Computed values

Q: What does r2SCAN with half a core hole give for an O atom (of a hydroxyl; neighbours Ga at 1.85 Å (which has 4 O), In at 2.21 Å (5 O); H at 0.967 Å; 0.97 Å from the defect) at interstitial H (charge +1; as a hydroxyl; nearest metals Ga at 2.5 Å, In at 2.7 Å, Zn at 3.0 Å, In at 3.2 Å and Ga at 3.6 Å) in a-InGaZnO₄ (cooling rate 270 K/ps) (1 eV broadening, energy scale calibrated to ZnO's measured peak) (remark: not checked against measurements; a learned potential made the glass)?
A: The σ_peak (O K-edge absorption, 1st of 3 peaks) is 0.97 Mb, the O K-edge absorption cross section at the 2nd of 3 peaks is 1.22 Mb and the O K-edge XAS peak height (absolute cross section, 3rd of 3 peaks) is 1.23 Mb.